{"compound": "monoclinic In2GeI8", "space_group": "C2/m", "system": "(110) surface plane", "method": "the study of adsorption in HSE06+D4 (starting from r2SCAN+rVV10's structures)", "adsorption energy of CO by HSE06+D4 [eV]": -0.13}
{"compound": "rutile SnO2", "system": "(100) surface plane", "method": "the study of adsorption in HSE06+D4 (starting from r2SCAN+rVV10's structures)", "adsorption energy of CO by HSE06+D4 [eV]": -0.55}
{"compound": "orthorhombic KBa4LaIn4O12", "space_group": "Cmmm", "system": "(010) surface plane, slab: large", "method": "the study of adsorption in HSE06+D4 (starting from r2SCAN's structures)", "adsorption energy of CO by HSE06+D4 [eV]": -0.82}
{"compound": "orthorhombic Be2SnSiP4", "space_group": "Pmn21", "system": "(010) surface plane, slab: large", "method": "the study of adsorption in HSE06+D4 (starting from r2SCAN+rVV10's structures)", "adsorption energy of CO by HSE06+D4 [eV]": -0.73}
{"compound": "hexagonal Zn2Mo3O8", "space_group": "P63mc", "system": "(11-20) surface plane, slab: large", "method": "the study of adsorption in HSE06+D4 (starting from r2SCAN+rVV10's structures)", "adsorption energy of CO by HSE06+D4 [eV]": -0.71}
{"compound": "tetragonal BeZnSi2As4", "space_group": "I-4", "system": "(100) surface plane, slab: large", "method": "the study of adsorption in HSE06+D4 (starting from r2SCAN's structures)", "adsorption energy of CO by HSE06+D4 [eV]": -0.84}
{"compound": "Ag2HgSiSeS3", "space_group": "Cm", "system": "(010) surface", "method": "the study of adsorption in HSE06+D4 (starting from r2SCAN's structures)", "adsorption energy of CO by HSE06+D4 [eV]": -0.48}
{"compound": "monoclinic AgCd3Pd(PO4)3", "space_group": "C2/c", "system": "(010) surface plane, slab: large", "method": "the study of adsorption in HSE06+D4 (starting from r2SCAN+rVV10's structures)", "adsorption energy of CO by HSE06+D4 [eV]": -0.48}
{"compound": "ottemannite Sn2S3", "space_group": "Pnma", "system": "(001) surface plane", "method": "the study of adsorption in HSE06+D4 (starting from r2SCAN+rVV10's structures)", "adsorption energy of CO by HSE06+D4 [eV]": -0.16}
{"compound": "hexagonal Ga2Se3", "space_group": "P61", "system": "(10-10) surface plane, slab: large", "method": "the study of adsorption in HSE06+D4 (starting from r2SCAN's structures)", "adsorption energy of CO by HSE06+D4 [eV]": -0.51}
{"compound": "orthorhombic Ba5SrIn4O12", "space_group": "Cmmm", "system": "(010) surface plane, slab: large", "method": "the study of adsorption in HSE06+D4 (starting from r2SCAN's structures)", "adsorption energy of CO by HSE06+D4 [eV]": -0.83}
{"compound": "orthorhombic Li2BaSrP2", "space_group": "Pnnm", "system": "(010) surface plane, slab: large", "method": "the study of adsorption in HSE06+D4 (starting from r2SCAN's structures)", "adsorption energy of CO by HSE06+D4 [eV]": -0.71}